Computed values

r²SCAN gives Y$_{3}$O$_{4}$Cl [Cmcm] an enthalpy of formation of -3.7 eV per atom.

r2SCAN+rVV10 predicts that Hf$_{2}$AlSi$_{2}$ [P4/mbm] has an enthalpy of formation of -0.6 eV per atom.

r²SCAN predicts that CrNb$_{7}$Si$_{8}$O$_{32}$ [I$\bar{4}$2m] has an enthalpy of formation of -2.8 eV per atom.

r²SCAN gives Zr2Fe2Ge2C [C2/m] an enthalpy of formation of -0.5 eV per atom.